Formula & Symmetry & Case & Functional & Remark & Result \\
\hline
gold indium gallium selenide (AuInGa$_{4}$Se$_{8}$) & P-42m, tetragonal & - & PBEsol0 & - & theoretical band gap 1.55 eV \\
intermetallic PdPt$_{6}$ & R-3m, rhombohedral & - & DFT (r2SCAN) & - & formation energy 0.07 eV/atom \\
ThSeF$_{2}$ & Pmmn, orthorhombic & - & DFT (r2SCAN) & - & bulk modulus 114 GPa \\
magnesium manganese iron nitride (MgMnFe$_{2}$N) & P4/mmm, tetragonal & - & LAK & doubtful: it relaxed to a cell whose proportions differ from the given one's by over 8% & formation energy -0.04 eV/atom \\
rock salt TlCl & Fm-3m, cubic & biaxial ε$_{∥}$ = +2%, (110) plane & GAM & - & energy relative to the unstrained cell 1.749 meV/atom; mean in-plane stress, positive in tension 0.526 GPa \\
zirconium tantalum carbide (Zr$_{3}$TaC$_{2}$) & P-3m1, trigonal & - & DFT (r2SCAN) & - & volume 16.3 Å³/atom \\
C$_{10}$H$_{10}$Fe & P2$_{1}$/c, monoclinic & - & HSEsol & - & theoretical smallest direct gap 4.822 eV \\
samarium sodium oxide (SmNaO$_{2}$) & R-3m, rhombohedral & same cell size and shape as SmCuO$_{2}$ & DFT (PBEsol) & - & magnetic moment 1.25 μB/atom \\
intermetallic CaAu$_{5}$Ga$_{2}$ & Immm, orthorhombic & - & hybrid DFT (HSE06) & doubtful: it includes the strain energy of another functional's geometry & formation energy -0.36 eV/atom \\
Ni2CuSn & Fm-3m & - & DFT (LDA) & - & formation energy -0.18 eV/atom \\
In3TiSn2O6 & C2/m & - & MACE-MPA-0 (machine-learned potential) & - & formation energy -1.45 eV/atom \\
tin telluride (Sn$_{3}$Te$_{4}$) & R-3m, rhombohedral & biaxial ε$_{∥}$ = +0.75%, (0001) plane & hybrid DFT (HSE06) & - & theoretical band gap 0.00 eV \\
LaCuSeSO8 & P3m1 & - & DFT (r2SCAN) & - & formation energy -1.64 eV/atom \\
ordered Sr$_{0.5}$Ca$_{0.5}$Cd$_{2}$Al$_{2}$N$_{4}$ & P1, triclinic & - & SevenNet-0 (machine-learned potential) & - & formation energy -0.54 eV/atom \\
NaMgSbI$_{6}$ & P312, trigonal & - & DFT (PBEsol) & - & lowest optical phonon at the zone centre (negative if imaginary) 24.53 cm⁻¹; mean electronic relative permittivity 5.404; long-wavelength refractive index (mean over directions) 2.325; birefringence (extraordinary less ordinary index) -0.191 \\
intermetallic RuCo$_{2}$Ni$_{2}$Al$_{5}$ & R3m, rhombohedral & - & PET-OMat-S (machine-learned potential) & - & shear modulus (Hill average) 69.25 GPa; Young's modulus (Hill average) 183.0 GPa; elastic constant C11 303.0 GPa; elastic constant C12 117.4 GPa; elastic constant C13 89.39 GPa; elastic constant C33 335.9 GPa \\
PdAl3Bi3 & I4mm & - & hybrid DFT (HSE06) & - & formation energy -0.09 eV/atom \\
sodium niobium tungsten oxide (NaNbWO$_{6}$) & P-42$_{1}$m, tetragonal & biaxial ε$_{∥}$ = +0.5%, (001) plane & GLLB-SC & doubtful & electron effective mass 2.40 m_e \\
intermetallic FeCoPb & P6$_{3}$/mmc, hexagonal & - & TM & - & theoretical band gap 0.00 eV \\
Zr2RuGe2 & P4/mbm & - & LDA (VWN) & - & theoretical band gap 0.00 eV \\
ZrSiTe & - & sheet, +3% uniaxial strain along a shortest lattice vector & DFT (LDA) & - & work function 4.97 eV \\
strontium iron tantalum oxide (Sr$_{2}$FeTaO$_{6}$) & P4/mmm, tetragonal & - & v2-sregTM & - & magnetic moment 0.41 μB/atom \\
Ti4GeSe10 & P-3m1 & on the lattice of Ti4SnSe10 & GFN1-xTB (tight binding) & - & density of states within about 0.4 eV of the Fermi level 1.593 states/eV per atom \\
NbTe2 & P63/mmc & +1% biaxial strain in the (0001) plane & DFT (r2SCAN) & - & density of states within about 0.4 eV of the Fermi level 0.645 states/eV per atom \\
ordered CuAlSi$_{0.5}$Ge$_{0.5}$Se$_{4}$ & C2, monoclinic & - & DFT (r2SCAN) & doubtful & hole mass (harmonic mean over directions) 0.685 m_e \\
barium copper bromide (Ba$_{2}$CuBr$_{6}$) & I4/mmm, tetragonal & - & rVV10 & - & density of states within about 0.2 eV of the Fermi level 0.349 states/eV per atom \\
tungsten zinc carbide (W$_{2}$ZnC) & R-3m, rhombohedral & - & SevenNet-0 (machine-learned potential) & doubtful: it relaxed to a cell whose proportions differ from the given one's by over 8% & formation energy 0.10 eV/atom \\
ordered Hg$_{0.4}$Zn$_{0.6}$Te & R3m, rhombohedral & - & PET-MAD-S 1.6 (machine-learned potential) & - & formation energy -0.42 eV/atom \\
intermetallic RuCu$_{3}$Al$_{8}$ & C222, orthorhombic & +3.6% biaxial strain parallel to (010), zero out-of-plane strain & MACE-MPA-0 (machine-learned potential) & - & energy relative to the unstrained cell 27.57 meV/atom; mean in-plane stress, positive in tension 7.184 GPa \\
UAsTe & P4/nmm, tetragonal & - & PET-OMat-S (machine-learned potential) & - & bulk modulus 68 GPa \\
Hf$_{2}$VS$_{2}$Se$_{4}$ & Cm, monoclinic & biaxial ε$_{∥}$ = +1%, (001) plane & HSE06+D3(BJ) & - & largest spin moment on one atom 1.243 μB \\
CeCs₂I₆ & P3̄m1 & - & DFT (PBEsol) & without LO-TO splitting & highest zone-center phonon 166 cm-1 \\